{"compound": "Ag6InSn", "space_group": "Pmm2", "system": "Hg substituting for In, 1 in 4", "method": "DFT (PBE)", "substitution energy [eV]": -0.02}